* patrónite (vanadium tetrasulphide), (010)-oriented surface, S-terminated, with 2 S beneath, from the bulk band edges: r²SCAN+rVV10 electron affinity 3.68 eV
* silver(I) phosphate in P$\bar{4}$3n, #218, (211)-oriented surface, terminated by 2 O, with Ag beneath, from the bulk band edges: DFT-HSE06 electron affinity 5.47 eV
* ordered ZnSe$_{0.2}$S$_{0.8}$ in I$\bar{4}$m2, #119, (001)-oriented surface, terminated by a half-occupied layer of Zn, with Se beneath, from the bulk band edges: DFT-HSE06 electron affinity 2.98 eV
* ordered Mg$_{0.5}$Cd$_{0.5}$Te in Pm, #6, (10$\bar{1}$)-oriented surface, terminated by a half-occupied layer of Cd, with 2 Te beneath, from the bulk band edges: DFT-HSE06 electron affinity 3.81 eV
* Ba2UO2(PO4)2 in P-1, (111) surface, ending in 2 O over 4 O, from the bulk band edges: DFT-r2SCAN electron affinity 4.64 eV
* MgB$_2$C$_2$ in Pnnm, #58, (010)-oriented surface, terminated by a half-occupied layer of Mg, with BC beneath, from the bulk band edges: DFT-HSE06 electron affinity 0.14 eV
* ZnIn$_2$Te$_3$Se in P1, #1, (001)-oriented surface, terminated by a half-occupied layer of In, with 2 Te beneath, from the bulk band edges: r²SCAN+rVV10 electron affinity 3.80 eV
* LaCuTeSe in P2$_1$/c, #14, (112)-oriented surface, La$_2$CuTeSe-terminated, with Se beneath, from the bulk band edges: r²SCAN+rVV10 electron affinity 3.66 eV